compound	symmetry	functional	remark	highest zone-center phonon frequency [cm⁻¹]
ordered Ge0.5Si2.5C	Amm2	GGA-PBEsol	without LO-TO splitting	640